Relaxed structures from a DFT study of these cases:
- a layer of atomic H on the Ru(10-10) surface; 14.4 H atoms/nm²
- subsurface interstitial H under the Ru(10-10) surface
- inward diffusion of H at the Ru(10-10) surface
- outward diffusion of H at the Ru(10-10) surface
- the transition state for diffusion of H into the Ru(10-10) surface

They can include metastable forms, forms that only their symmetry keeps from distorting, and reference structures, such as a clean host or a free molecule. Many lattices were held, and may come from another functional. Learned potentials proposed many of the starting structures, and made any amorphous part.

A slab (10 H and 60 Ru atoms), relaxed in rev-vdW-DF2 with the first 18 atoms held:
70
Lattice="8.127 0 0 0 8.5463 0 0 0 23.7" pbc="T T F"
Ru 1.355 1.068 5.5
Ru 4.064 1.068 5.5
Ru 6.772 1.068 5.5
Ru 1.355 5.341 5.5
Ru 4.064 5.341 5.5
Ru 6.772 5.341 5.5
Ru 0 3.205 6.282
Ru 2.709 3.205 6.282
Ru 5.418 3.205 6.282
Ru 0 7.478 6.282
Ru 2.709 7.478 6.282
Ru 5.418 7.478 6.282
Ru 0 1.068 7.846
Ru 2.709 1.068 7.846
Ru 5.418 1.068 7.846
Ru 0 5.341 7.846
Ru 2.709 5.341 7.846
Ru 5.418 5.341 7.846
Ru 1.354 3.205 8.598
Ru 4.064 3.205 8.596
Ru 6.772 3.205 8.595
Ru 1.355 7.478 8.595
Ru 4.063 7.478 8.596
Ru 6.773 7.478 8.598
Ru 1.354 1.066 10.179
Ru 4.063 1.068 10.177
Ru 6.773 1.071 10.179
Ru 1.354 5.344 10.179
Ru 4.063 5.341 10.177
Ru 6.773 5.339 10.179
Ru 2.71 3.205 10.962
Ru 5.419 3.205 10.966
Ru 8.125 3.205 10.966
Ru 0.001 7.478 10.966
Ru 2.707 7.478 10.966
Ru 5.416 7.478 10.961
Ru 2.708 1.065 12.546
Ru 5.417 1.072 12.546
Ru 2.708 5.344 12.546
Ru 5.417 5.338 12.546
Ru 8.126 1.068 12.552
Ru 8.126 5.341 12.552
Ru 1.361 3.205 13.29
Ru 4.057 3.205 13.296
Ru 6.769 3.205 13.311
Ru 1.356 7.478 13.312
Ru 4.067 7.478 13.296
Ru 6.764 7.478 13.29
Ru 1.347 1.068 14.84
Ru 4.063 1.068 14.843
Ru 6.778 1.069 14.839
Ru 1.347 5.342 14.839
Ru 4.063 5.341 14.842
Ru 6.778 5.34 14.839
Ru 5.436 3.205 15.603
Ru 8.114 3.204 15.609
Ru 0.011 7.478 15.608
Ru 2.69 7.478 15.603
Ru 2.698 3.205 15.651
Ru 5.427 7.478 15.651
H 1.332 2.138 16.417
H 4.105 2.178 16.408
H 4.105 4.232 16.408
H 1.332 4.272 16.416
H 6.792 6.411 16.416
H 4.02 6.451 16.408
H 4.021 8.505 16.408
H 6.792 8.544 16.416
H 6.771 3.202 16.818
H 1.355 7.475 16.818

A slab (10 H and 60 Ru atoms), relaxed in rev-vdW-DF2 with the first 18 atoms held:
70
Lattice="8.127 0 0 0 8.5463 0 0 0 23.7" pbc="T T F"
Ru 1.355 1.068 5.5
Ru 4.064 1.068 5.5
Ru 6.772 1.068 5.5
Ru 1.355 5.341 5.5
Ru 4.064 5.341 5.5
Ru 6.772 5.341 5.5
Ru 0 3.205 6.282
Ru 2.709 3.205 6.282
Ru 5.418 3.205 6.282
Ru 0 7.478 6.282
Ru 2.709 7.478 6.282
Ru 5.418 7.478 6.282
Ru 0 1.068 7.846
Ru 2.709 1.068 7.846
Ru 5.418 1.068 7.846
Ru 0 5.341 7.846
Ru 2.709 5.341 7.846
Ru 5.418 5.341 7.846
Ru 1.354 3.205 8.597
Ru 4.064 3.205 8.598
Ru 6.772 3.205 8.597
Ru 1.355 7.478 8.594
Ru 4.063 7.478 8.594
Ru 6.772 7.478 8.596
Ru 1.356 1.069 10.179
Ru 4.064 1.069 10.179
Ru 6.773 1.071 10.177
Ru 1.355 5.341 10.179
Ru 4.064 5.341 10.179
Ru 6.773 5.339 10.177
Ru 0.001 3.205 10.968
Ru 2.71 3.205 10.968
Ru 5.419 3.205 10.968
Ru 0.003 7.478 10.96
Ru 2.71 7.478 10.961
Ru 5.416 7.479 10.96
Ru 0.002 1.072 12.545
Ru 5.419 1.072 12.545
Ru 0.002 5.339 12.545
Ru 5.419 5.339 12.545
Ru 2.71 1.067 12.551
Ru 2.71 5.344 12.552
Ru 1.354 3.206 13.305
Ru 4.067 3.206 13.305
Ru 6.773 3.205 13.306
Ru 1.35 7.479 13.296
Ru 4.07 7.479 13.296
Ru 6.774 7.479 13.277
Ru 1.364 1.052 14.838
Ru 4.055 1.052 14.838
Ru 6.773 1.058 14.838
Ru 1.364 5.358 14.838
Ru 4.055 5.359 14.838
Ru 6.773 5.352 14.838
Ru 0.014 3.206 15.639
Ru 2.709 3.206 15.64
Ru 5.405 3.206 15.639
Ru 0.025 7.479 15.612
Ru 2.711 7.479 15.61
Ru 5.396 7.478 15.612
H 1.334 2.139 16.411
H 4.09 2.139 16.411
H 6.774 2.183 16.396
H 6.774 4.228 16.397
H 1.334 4.271 16.412
H 4.088 4.271 16.412
H 6.778 6.442 16.402
H 6.775 8.516 16.402
H 1.363 7.469 16.82
H 4.057 7.478 16.819

A slab (10 H and 60 Ru atoms), relaxed in rev-vdW-DF2 with the first 18 atoms held:
70
Lattice="8.127 0 0 0 8.5463 0 0 0 23.7" pbc="T T F"
Ru 1.355 1.068 5.5
Ru 4.064 1.068 5.5
Ru 6.772 1.068 5.5
Ru 1.355 5.341 5.5
Ru 4.064 5.341 5.5
Ru 6.772 5.341 5.5
Ru 0 3.205 6.282
Ru 2.709 3.205 6.282
Ru 5.418 3.205 6.282
Ru 0 7.478 6.282
Ru 2.709 7.478 6.282
Ru 5.418 7.478 6.282
Ru 0 1.068 7.846
Ru 2.709 1.068 7.846
Ru 5.418 1.068 7.846
Ru 0 5.341 7.846
Ru 2.709 5.341 7.846
Ru 5.418 5.341 7.846
Ru 1.353 3.205 8.598
Ru 4.065 3.205 8.598
Ru 6.772 3.206 8.595
Ru 1.355 7.478 8.595
Ru 4.063 7.478 8.595
Ru 6.772 7.478 8.595
Ru 1.354 1.068 10.179
Ru 4.063 1.068 10.179
Ru 6.772 1.07 10.18
Ru 1.355 5.343 10.181
Ru 4.063 5.343 10.181
Ru 6.772 5.337 10.18
Ru 2.709 3.203 10.963
Ru 5.42 3.204 10.967
Ru 8.124 3.205 10.967
Ru 0.002 7.478 10.963
Ru 2.709 7.48 10.959
Ru 5.415 7.478 10.963
Ru 2.708 1.07 12.548
Ru 5.42 1.076 12.55
Ru 8.124 1.076 12.549
Ru 2.708 5.327 12.529
Ru 5.425 5.336 12.551
Ru 8.118 5.336 12.551
Ru 1.356 3.202 13.297
Ru 4.06 3.201 13.297
Ru 6.772 3.203 13.321
Ru 1.328 7.494 13.291
Ru 4.089 7.494 13.291
Ru 6.772 7.481 13.284
H 2.709 6.436 14.186
Ru 6.772 1.068 14.849
Ru 1.351 1.064 14.854
Ru 4.066 1.064 14.854
Ru 1.318 5.319 14.873
Ru 4.099 5.319 14.874
Ru 6.772 5.346 14.853
Ru 5.431 3.197 15.621
Ru 8.114 3.197 15.621
Ru 2.709 7.535 15.65
Ru 5.42 7.484 15.63
Ru 8.125 7.484 15.629
Ru 2.709 3.204 15.671
H 6.772 0.003 16.434
H 1.314 2.135 16.427
H 4.104 2.135 16.427
H 1.305 4.271 16.44
H 4.113 4.271 16.44
H 6.773 6.412 16.434
H 6.772 3.148 16.83
H 1.358 7.457 16.833
H 4.059 7.458 16.833

A slab (10 H and 60 Ru atoms), relaxed in rev-vdW-DF2 with the first 18 atoms held:
70
Lattice="8.127 0 0 0 8.5463 0 0 0 23.7" pbc="T T F"
Ru 1.355 1.068 5.5
Ru 4.064 1.068 5.5
Ru 6.772 1.068 5.5
Ru 1.355 5.341 5.5
Ru 4.064 5.341 5.5
Ru 6.772 5.341 5.5
Ru 0 3.205 6.282
Ru 2.709 3.205 6.282
Ru 5.418 3.205 6.282
Ru 0 7.478 6.282
Ru 2.709 7.478 6.282
Ru 5.418 7.478 6.282
Ru 0 1.068 7.846
Ru 2.709 1.068 7.846
Ru 5.418 1.068 7.846
Ru 0 5.341 7.846
Ru 2.709 5.341 7.846
Ru 5.418 5.341 7.846
Ru 1.354 3.204 8.599
Ru 4.065 3.205 8.596
Ru 6.773 3.205 8.594
Ru 1.355 7.478 8.595
Ru 4.063 7.478 8.593
Ru 6.772 7.478 8.596
Ru 1.353 1.068 10.18
Ru 4.065 1.066 10.179
Ru 6.77 1.069 10.181
Ru 1.354 5.343 10.18
Ru 4.064 5.343 10.179
Ru 6.77 5.338 10.18
Ru 2.709 3.205 10.959
Ru 5.419 3.208 10.97
Ru 8.124 3.205 10.962
Ru 2.712 7.478 10.965
Ru 5.416 7.478 10.971
Ru 8.126 7.477 10.962
Ru 2.716 1.073 12.541
Ru 8.122 1.078 12.544
Ru 2.71 5.342 12.544
Ru 8.126 5.335 12.546
Ru 5.419 1.068 12.551
Ru 5.417 5.34 12.559
Ru 1.357 7.492 13.246
Ru 1.36 3.181 13.28
Ru 4.059 3.206 13.293
Ru 6.769 3.206 13.312
Ru 4.058 7.479 13.315
Ru 6.785 7.478 13.299
Ru 1.356 1.058 14.846
Ru 4.072 1.076 14.846
Ru 6.76 1.082 14.846
Ru 1.346 5.238 14.838
Ru 6.779 5.344 14.854
Ru 4.049 5.357 14.856
H 1.348 6.958 14.973
Ru 5.424 3.205 15.613
Ru 8.106 3.191 15.628
Ru 5.405 7.469 15.615
Ru 2.722 3.196 15.67
Ru 2.825 7.544 15.692
Ru 8.022 7.543 15.713
H 1.316 2.138 16.415
H 4.126 2.133 16.436
H 1.31 4.275 16.439
H 4.11 4.282 16.421
H 6.759 0.027 16.494
H 6.74 6.38 16.454
H 1.364 8.085 16.691
H 6.772 3.167 16.833
H 4.117 7.648 16.899

A slab (10 H and 60 Ru atoms), relaxed in rev-vdW-DF2 with the first 18 atoms held:
70
Lattice="8.127 0 0 0 8.5463 0 0 0 23.7" pbc="T T F"
Ru 1.355 1.068 5.5
Ru 4.064 1.068 5.5
Ru 6.772 1.068 5.5
Ru 1.355 5.341 5.5
Ru 4.064 5.341 5.5
Ru 6.772 5.341 5.5
Ru 0 3.205 6.282
Ru 2.709 3.205 6.282
Ru 5.418 3.205 6.282
Ru 0 7.478 6.282
Ru 2.709 7.478 6.282
Ru 5.418 7.478 6.282
Ru 0 1.068 7.846
Ru 2.709 1.068 7.846
Ru 5.418 1.068 7.846
Ru 0 5.341 7.846
Ru 2.709 5.341 7.846
Ru 5.418 5.341 7.846
Ru 1.353 3.203 8.598
Ru 4.064 3.205 8.6
Ru 6.773 3.203 8.595
Ru 1.354 7.479 8.594
Ru 4.063 7.477 8.598
Ru 6.774 7.478 8.596
Ru 1.359 1.067 10.177
Ru 4.065 1.069 10.188
Ru 6.767 1.072 10.178
Ru 1.352 5.343 10.179
Ru 4.062 5.344 10.18
Ru 6.775 5.338 10.18
Ru 2.707 3.212 10.962
Ru 5.421 3.213 10.966
Ru 8.125 3.205 10.972
Ru 0.003 7.477 10.971
Ru 2.705 7.472 10.958
Ru 5.42 7.471 10.957
Ru 2.636 1.043 12.503
Ru 5.496 1.046 12.503
Ru 5.424 5.35 12.549
Ru 2.703 5.359 12.548
Ru 0.001 1.069 12.59
Ru 0.001 5.337 12.554
Ru 1.363 3.211 13.304
Ru 6.771 3.206 13.326
Ru 4.057 3.284 13.312
Ru 1.353 7.473 13.325
Ru 4.068 7.495 13.307
Ru 6.772 7.469 13.301
H 4.069 1.54 13.418
Ru 6.779 5.343 14.847
Ru 1.364 1.067 14.86
Ru 6.769 1.071 14.862
Ru 1.347 5.344 14.853
Ru 4.064 5.371 14.864
Ru 4.056 1.014 15.028
Ru 5.429 3.215 15.631
Ru 8.116 3.193 15.619
Ru 2.688 7.423 15.622
Ru 5.441 7.449 15.646
Ru 0.011 7.471 15.625
Ru 2.707 3.225 15.681
H 1.333 2.144 16.43
H 1.3 4.266 16.433
H 4.119 4.298 16.428
H 6.825 6.362 16.43
H 6.806 8.515 16.442
H 4.11 2.2 16.493
H 4.039 8.267 16.568
H 6.779 3.315 16.828
H 1.355 7.65 16.819

A slab (10 H and 60 Ru atoms), relaxed in rev-vdW-DF2 with the first 18 atoms held:
70
Lattice="8.127 0 0 0 8.5463 0 0 0 23.7" pbc="T T F"
Ru 1.355 1.068 5.5
Ru 4.064 1.068 5.5
Ru 6.772 1.068 5.5
Ru 1.355 5.341 5.5
Ru 4.064 5.341 5.5
Ru 6.772 5.341 5.5
Ru 0 3.205 6.282
Ru 2.709 3.205 6.282
Ru 5.418 3.205 6.282
Ru 0 7.478 6.282
Ru 2.709 7.478 6.282
Ru 5.418 7.478 6.282
Ru 0 1.068 7.846
Ru 2.709 1.068 7.846
Ru 5.418 1.068 7.846
Ru 0 5.341 7.846
Ru 2.709 5.341 7.846
Ru 5.418 5.341 7.846
Ru 1.353 3.205 8.598
Ru 4.066 3.205 8.598
Ru 6.772 3.204 8.593
Ru 1.355 7.478 8.595
Ru 4.063 7.477 8.595
Ru 6.773 7.477 8.597
Ru 1.354 1.065 10.179
Ru 4.063 1.065 10.179
Ru 6.772 1.072 10.178
Ru 1.355 5.341 10.181
Ru 4.062 5.341 10.181
Ru 6.772 5.337 10.18
Ru 2.708 3.202 10.957
Ru 5.419 3.204 10.969
Ru 8.124 3.204 10.968
Ru 0.001 7.477 10.963
Ru 2.709 7.479 10.964
Ru 5.415 7.477 10.963
Ru 2.709 1.059 12.547
Ru 8.123 1.064 12.55
Ru 2.708 5.36 12.534
Ru 5.42 1.064 12.55
Ru 5.424 5.339 12.551
Ru 8.12 5.338 12.551
Ru 1.335 3.185 13.279
Ru 4.082 3.186 13.279
Ru 6.772 3.198 13.323
Ru 1.347 7.481 13.301
Ru 4.07 7.481 13.301
Ru 6.772 7.477 13.284
H 2.708 4.215 14.22
Ru 6.772 1.06 14.85
Ru 1.354 1.055 14.851
Ru 4.063 1.056 14.851
Ru 6.772 5.343 14.852
Ru 1.323 5.376 14.876
Ru 4.094 5.376 14.876
Ru 5.437 3.194 15.619
Ru 8.106 3.193 15.619
Ru 0.006 7.481 15.632
Ru 2.709 7.472 15.616
Ru 5.412 7.481 15.632
Ru 2.709 3.178 15.723
H 6.772 0.007 16.435
H 1.326 2.13 16.437
H 4.091 2.13 16.437
H 1.31 4.259 16.431
H 4.106 4.259 16.431
H 6.773 6.4 16.426
H 6.772 3.206 16.833
H 1.367 7.628 16.815
H 4.051 7.629 16.815

A slab (10 H and 60 Ru atoms), relaxed in rev-vdW-DF2 with the first 18 atoms held:
70
Lattice="8.127 0 0 0 8.5463 0 0 0 23.7" pbc="T T F"
Ru 1.355 1.068 5.5
Ru 4.064 1.068 5.5
Ru 6.772 1.068 5.5
Ru 1.355 5.341 5.5
Ru 4.064 5.341 5.5
Ru 6.772 5.341 5.5
Ru 0 3.205 6.282
Ru 2.709 3.205 6.282
Ru 5.418 3.205 6.282
Ru 0 7.478 6.282
Ru 2.709 7.478 6.282
Ru 5.418 7.478 6.282
Ru 0 1.068 7.846
Ru 2.709 1.068 7.846
Ru 5.418 1.068 7.846
Ru 0 5.341 7.846
Ru 2.709 5.341 7.846
Ru 5.418 5.341 7.846
Ru 1.354 3.205 8.6
Ru 4.063 3.205 8.6
Ru 6.773 3.209 8.588
Ru 1.356 7.477 8.596
Ru 4.062 7.477 8.596
Ru 6.772 7.473 8.594
Ru 6.772 1.048 10.15
Ru 1.361 1.065 10.179
Ru 4.057 1.065 10.18
Ru 1.358 5.348 10.182
Ru 4.059 5.349 10.181
Ru 6.772 5.343 10.18
Ru 0.026 3.229 10.957
Ru 2.709 3.204 10.966
Ru 5.391 3.23 10.957
Ru 0.007 7.476 10.967
Ru 2.709 7.478 10.968
Ru 5.411 7.476 10.967
H 6.772 2.134 11.726
Ru 0.023 1.054 12.579
Ru 2.709 1.064 12.56
Ru 5.394 1.052 12.579
Ru 0.003 5.344 12.562
Ru 5.414 5.343 12.562
Ru 2.709 5.351 12.557
Ru 1.369 3.212 13.313
Ru 4.049 3.211 13.313
Ru 1.353 7.476 13.314
Ru 4.064 7.476 13.316
Ru 6.772 7.476 13.295
Ru 6.772 3.229 13.363
Ru 1.359 1.063 14.86
Ru 4.059 1.064 14.86
Ru 6.772 1.064 14.87
Ru 1.359 5.358 14.861
Ru 4.059 5.356 14.861
Ru 6.773 5.357 14.859
Ru 5.423 3.208 15.625
Ru 8.121 3.207 15.623
Ru 0.012 7.48 15.635
Ru 2.708 7.477 15.618
Ru 5.406 7.479 15.635
Ru 2.709 3.209 15.669
H 6.773 0.009 16.436
H 1.306 2.14 16.432
H 4.111 2.139 16.433
H 1.307 4.273 16.433
H 4.11 4.273 16.435
H 6.771 6.406 16.435
H 6.771 3.212 16.83
H 1.365 7.517 16.829
H 4.051 7.52 16.829

A slab (10 H and 60 Ru atoms), relaxed in rev-vdW-DF2 with the first 18 atoms held:
70
Lattice="8.127 0 0 0 8.5463 0 0 0 23.7" pbc="T T F"
Ru 1.355 1.068 5.5
Ru 4.064 1.068 5.5
Ru 6.772 1.068 5.5
Ru 1.355 5.341 5.5
Ru 4.064 5.341 5.5
Ru 6.772 5.341 5.5
Ru 0 3.205 6.282
Ru 2.709 3.205 6.282
Ru 5.418 3.205 6.282
Ru 0 7.478 6.282
Ru 2.709 7.478 6.282
Ru 5.418 7.478 6.282
Ru 0 1.068 7.846
Ru 2.709 1.068 7.846
Ru 5.418 1.068 7.846
Ru 0 5.341 7.846
Ru 2.709 5.341 7.846
Ru 5.418 5.341 7.846
Ru 1.356 3.212 8.591
Ru 4.064 3.21 8.604
Ru 6.77 3.212 8.589
Ru 1.358 7.473 8.595
Ru 4.063 7.477 8.603
Ru 6.769 7.473 8.597
Ru 1.424 1.097 10.143
Ru 6.701 1.101 10.145
Ru 4.064 1.066 10.204
Ru 1.364 5.329 10.181
Ru 4.064 5.341 10.189
Ru 6.764 5.323 10.184
H 8.126 0.579 11.008
Ru 2.715 3.213 10.979
Ru 5.412 3.214 10.985
Ru 8.126 3.201 10.984
Ru 0.004 7.381 10.973
Ru 2.712 7.471 10.972
Ru 5.411 7.472 10.973
Ru 2.703 1.06 12.567
Ru 5.422 1.069 12.567
Ru -0.001 5.327 12.583
Ru 2.71 5.347 12.565
Ru 5.417 5.338 12.567
Ru -0.001 1.105 12.671
Ru 1.37 3.215 13.331
Ru 4.056 3.207 13.312
Ru 6.761 3.213 13.347
Ru 1.351 7.473 13.33
Ru 4.068 7.48 13.318
Ru 6.769 7.472 13.304
Ru 1.37 1.057 14.881
Ru 4.06 1.063 14.868
Ru 6.76 1.064 14.879
Ru 6.77 5.345 14.866
Ru 1.359 5.351 14.871
Ru 4.059 5.351 14.865
Ru 5.421 3.204 15.633
Ru 8.118 3.206 15.631
Ru 0.013 7.475 15.643
Ru 2.714 7.469 15.626
Ru 5.404 7.474 15.641
Ru 2.708 3.207 15.682
H 1.308 2.148 16.448
H 4.111 2.136 16.442
H 1.298 4.274 16.443
H 4.117 4.276 16.441
H 6.765 6.398 16.438
H 6.763 8.536 16.448
H 6.766 3.239 16.838
H 1.37 7.521 16.834
H 4.055 7.549 16.838

A slab (10 H and 60 Ru atoms), relaxed in rev-vdW-DF2 with the first 18 atoms held:
70
Lattice="8.127 0 0 0 8.5463 0 0 0 23.7" pbc="T T F"
Ru 1.355 1.068 5.5
Ru 4.064 1.068 5.5
Ru 6.772 1.068 5.5
Ru 1.355 5.341 5.5
Ru 4.064 5.341 5.5
Ru 6.772 5.341 5.5
Ru 0 3.205 6.282
Ru 2.709 3.205 6.282
Ru 5.418 3.205 6.282
Ru 0 7.478 6.282
Ru 2.709 7.478 6.282
Ru 5.418 7.478 6.282
Ru 0 1.068 7.846
Ru 2.709 1.068 7.846
Ru 5.418 1.068 7.846
Ru 0 5.341 7.846
Ru 2.709 5.341 7.846
Ru 5.418 5.341 7.846
Ru 1.352 3.204 8.598
Ru 4.065 3.204 8.598
Ru 6.772 3.205 8.593
Ru 1.355 7.478 8.595
Ru 4.063 7.478 8.595
Ru 6.772 7.478 8.596
Ru 1.355 1.067 10.181
Ru 4.062 1.067 10.181
Ru 6.772 1.072 10.18
Ru 1.354 5.343 10.179
Ru 4.063 5.343 10.179
Ru 6.772 5.337 10.178
Ru 2.709 3.207 10.956
Ru 5.42 3.204 10.969
Ru 8.125 3.204 10.969
Ru 0.002 7.478 10.963
Ru 2.709 7.476 10.963
Ru 5.416 7.478 10.964
Ru 2.71 1.048 12.534
Ru 2.71 5.348 12.547
Ru 5.422 5.342 12.55
Ru 8.125 5.342 12.55
Ru 5.425 1.068 12.552
Ru 8.121 1.068 12.552
Ru 1.337 3.222 13.279
Ru 4.083 3.222 13.28
Ru 6.773 3.207 13.324
Ru 1.348 7.473 13.3
Ru 4.071 7.474 13.3
Ru 6.774 7.475 13.283
H 2.708 2.188 14.221
Ru 6.771 5.346 14.849
Ru 1.321 1.029 14.874
Ru 4.094 1.029 14.875
Ru 6.771 1.061 14.854
Ru 1.353 5.353 14.852
Ru 4.062 5.354 14.852
Ru 5.436 3.211 15.617
Ru 8.105 3.209 15.618
Ru 0.005 7.467 15.632
Ru 2.707 7.476 15.619
Ru 5.41 7.468 15.632
Ru 2.706 3.229 15.72
H 1.311 2.147 16.427
H 4.104 2.146 16.427
H 1.315 4.276 16.435
H 4.094 4.276 16.435
H 6.773 6.39 16.434
H 6.772 8.545 16.428
H 6.774 3.222 16.833
H 1.364 7.405 16.824
H 4.053 7.412 16.823

A slab (10 H and 60 Ru atoms), relaxed in rev-vdW-DF2 with the first 18 atoms held:
70
Lattice="8.127 0 0 0 8.5463 0 0 0 23.7" pbc="T T F"
Ru 1.355 1.068 5.5
Ru 4.064 1.068 5.5
Ru 6.772 1.068 5.5
Ru 1.355 5.341 5.5
Ru 4.064 5.341 5.5
Ru 6.772 5.341 5.5
Ru 0 3.205 6.282
Ru 2.709 3.205 6.282
Ru 5.418 3.205 6.282
Ru 0 7.478 6.282
Ru 2.709 7.478 6.282
Ru 5.418 7.478 6.282
Ru 0 1.068 7.846
Ru 2.709 1.068 7.846
Ru 5.418 1.068 7.846
Ru 0 5.341 7.846
Ru 2.709 5.341 7.846
Ru 5.418 5.341 7.846
Ru 1.354 3.204 8.597
Ru 4.064 3.204 8.597
Ru 6.772 3.205 8.594
Ru 1.355 7.479 8.596
Ru 4.063 7.479 8.596
Ru 6.772 7.479 8.597
Ru 1.356 1.068 10.182
Ru 4.062 1.068 10.182
Ru 6.773 1.07 10.179
Ru 1.355 5.342 10.178
Ru 4.064 5.343 10.178
Ru 6.772 5.339 10.178
Ru 2.709 3.207 10.961
Ru 5.42 3.205 10.959
Ru 8.125 3.205 10.959
Ru 0.004 7.478 10.962
Ru 2.709 7.479 10.965
Ru 5.414 7.478 10.962
Ru 0.002 5.339 12.543
Ru 5.417 5.339 12.543
Ru 2.709 5.351 12.549
Ru -0.001 1.067 12.555
Ru 2.709 1.062 12.566
Ru 5.42 1.067 12.555
Ru 1.358 3.207 13.296
Ru 4.061 3.207 13.296
Ru 6.773 3.208 13.305
Ru 1.348 7.474 13.309
Ru 4.07 7.474 13.31
Ru 6.773 7.473 13.273
Ru 6.773 1.057 14.84
Ru 1.357 5.357 14.848
Ru 4.061 5.357 14.848
Ru 6.773 5.362 14.829
Ru 1.344 1.061 14.871
Ru 4.076 1.061 14.872
Ru 0.003 3.222 15.569
Ru 2.709 3.224 15.576
Ru 5.416 3.221 15.569
Ru 0.013 7.463 15.621
Ru 2.709 7.472 15.614
Ru 5.406 7.463 15.621
H 2.709 1.439 16.15
H 0.299 1.747 16.389
H 5.118 1.748 16.391
H 6.773 6.397 16.415
H 6.772 8.498 16.421
H 1.329 4.116 16.473
H 4.09 4.115 16.474
H 6.773 3.54 16.725
H 1.359 7.231 16.799
H 4.059 7.233 16.8

A slab (10 H and 60 Ru atoms), relaxed in rev-vdW-DF2 with the first 18 atoms held:
70
Lattice="8.127 0 0 0 8.5463 0 0 0 23.7" pbc="T T F"
Ru 1.355 1.068 5.5
Ru 4.064 1.068 5.5
Ru 6.772 1.068 5.5
Ru 1.355 5.341 5.5
Ru 4.064 5.341 5.5
Ru 6.772 5.341 5.5
Ru 0 3.205 6.282
Ru 2.709 3.205 6.282
Ru 5.418 3.205 6.282
Ru 0 7.478 6.282
Ru 2.709 7.478 6.282
Ru 5.418 7.478 6.282
Ru 0 1.068 7.846
Ru 2.709 1.068 7.846
Ru 5.418 1.068 7.846
Ru 0 5.341 7.846
Ru 2.709 5.341 7.846
Ru 5.418 5.341 7.846
Ru 1.354 3.205 8.597
Ru 4.064 3.205 8.597
Ru 6.772 3.205 8.596
Ru 1.355 7.478 8.595
Ru 4.063 7.478 8.595
Ru 6.772 7.478 8.6
Ru 1.355 1.066 10.178
Ru 4.063 1.066 10.178
Ru 6.773 1.069 10.179
Ru 1.353 5.341 10.177
Ru 4.064 5.341 10.177
Ru 6.772 5.339 10.178
Ru 2.709 3.203 10.962
Ru 5.42 3.203 10.966
Ru 8.125 3.203 10.966
Ru 0.003 7.476 10.961
Ru 2.709 7.476 10.962
Ru 5.415 7.476 10.961
Ru 2.709 1.064 12.547
Ru 0.002 5.338 12.547
Ru 2.709 5.343 12.545
Ru 5.416 5.337 12.547
Ru 0.003 1.068 12.552
Ru 5.415 1.068 12.552
Ru 1.358 3.205 13.293
Ru 4.06 3.205 13.294
Ru 6.772 3.206 13.316
Ru 1.356 7.476 13.304
Ru 4.062 7.476 13.303
Ru 6.772 7.479 13.292
Ru 1.344 1.066 14.842
Ru 4.074 1.066 14.843
Ru 6.773 1.068 14.837
Ru 1.35 5.336 14.832
Ru 4.067 5.337 14.833
Ru 6.773 5.332 14.843
Ru 2.708 3.204 15.649
Ru 5.431 3.203 15.61
Ru 8.113 3.203 15.61
Ru 2.71 7.483 15.599
Ru 5.435 7.475 15.602
Ru 8.112 7.475 15.601
H 6.774 0.024 16.412
H 1.299 2.148 16.415
H 4.12 2.15 16.415
H 1.312 4.263 16.41
H 4.107 4.26 16.411
H 6.774 6.417 16.422
H 2.737 0.117 16.716
H 4.024 6.901 16.652
H 1.394 6.952 16.675
H 6.772 3.134 16.818

A slab (10 H and 60 Ru atoms), relaxed in rev-vdW-DF2 with the first 18 atoms held:
70
Lattice="8.127 0 0 0 8.5463 0 0 0 23.7" pbc="T T F"
Ru 1.355 1.068 5.5
Ru 4.064 1.068 5.5
Ru 6.772 1.068 5.5
Ru 1.355 5.341 5.5
Ru 4.064 5.341 5.5
Ru 6.772 5.341 5.5
Ru 0 3.205 6.282
Ru 2.709 3.205 6.282
Ru 5.418 3.205 6.282
Ru 0 7.478 6.282
Ru 2.709 7.478 6.282
Ru 5.418 7.478 6.282
Ru 0 1.068 7.846
Ru 2.709 1.068 7.846
Ru 5.418 1.068 7.846
Ru 0 5.341 7.846
Ru 2.709 5.341 7.846
Ru 5.418 5.341 7.846
Ru 1.354 3.205 8.598
Ru 4.056 3.205 8.597
Ru 6.779 3.206 8.594
Ru 1.355 7.477 8.599
Ru 4.061 7.479 8.594
Ru 6.774 7.479 8.595
Ru 1.353 1.066 10.185
Ru 4.053 1.058 10.177
Ru 6.781 1.061 10.177
Ru 1.354 5.342 10.186
Ru 4.061 5.35 10.178
Ru 6.775 5.346 10.178
Ru 5.418 3.171 10.87
Ru 2.709 3.208 10.972
Ru 8.122 3.207 10.977
Ru 0.004 7.479 10.969
Ru 2.706 7.478 10.97
Ru 5.413 7.487 10.961
H 5.411 3.672 12.518
Ru 0.006 1.063 12.558
Ru 2.699 1.055 12.558
Ru 5.417 1.079 12.563
Ru 0.001 5.349 12.562
Ru 2.701 5.354 12.562
Ru 5.417 5.425 12.565
Ru 1.354 3.205 13.297
Ru 1.347 7.48 13.316
Ru 4.057 7.489 13.319
Ru 6.778 7.492 13.298
Ru 3.974 3.176 13.375
Ru 6.85 3.18 13.386
Ru 4.058 1.044 14.876
Ru 6.775 1.05 14.87
Ru 1.358 1.055 14.866
Ru 1.356 5.351 14.862
Ru 4.06 5.362 14.868
Ru 6.774 5.353 14.864
Ru 5.427 3.21 15.629
Ru 8.116 3.204 15.647
Ru 0.015 7.478 15.642
Ru 2.704 7.479 15.624
Ru 5.408 7.484 15.642
Ru 2.722 3.206 15.686
H 6.768 0.006 16.448
H 1.312 2.135 16.436
H 4.114 2.149 16.449
H 1.31 4.279 16.433
H 4.115 4.284 16.44
H 6.78 6.403 16.438
H 6.782 3.179 16.849
H 1.363 7.432 16.841
H 4.051 7.502 16.832
